Computed values

monoclinic TaSe₂ (C2/m, No. 12) | PBE | energy of formation: -0.77 eV per atom
monoclinic Lu₄Ni (P2₁/c, No. 14) | PBE | energy of formation: -0.20 eV per atom